Computed values

sodium indium hydride Na2InH5 (space group P4/mmm, #123) by DFT (LDA) (remark: without LO-TO splitting) → highest zone-center phonon 1780 cm⁻¹
BeHg2SSe2 (space group Cmc21, #36) by DFT-r2SCAN (remark: without LO-TO splitting) → highest zone-center phonon 520 cm⁻¹
IrRh6Cd intermetallic (space group P4/mmm, #123) by DFT-PBEsol (remark: without LO-TO splitting) → highest zone-center phonon 239 cm⁻¹
barium lithium selenide BaLi4Se3 (space group Cmcm, #63) by MACE-MPA-0 (machine-learned potential) (remark: without LO-TO splitting) → highest zone-center phonon 404 cm⁻¹